First-principles data

Compound & Functional & Remark & Grain boundary formation energy [J m-2] & Excess volume per area, ΔV/A [angstrom] \\
\hline
the Σ25 (430)[001] symmetric tilt grain boundary in fcc Rh & DFT (r2SCAN) & this method missed its lab check & 1.427 & 0.26 \\